Simulation summary

Crystal; System; Method; Remark; N binding energy with E_F at midgap of a-In3GaZn2O8 (free-atom reference, positive = bound) [eV]
an O vacancy with added N near the interface of amorphous HfO2 on amorphous In3GaZn2O8; 2.9 Å into the amorphous In3GaZn2O8 from interface 1; HISS; "one site in one model; includes a wider rearrangement of the stack; a lower structure may be missing; its depth differs with its charge; not checked against measurements"; 1.72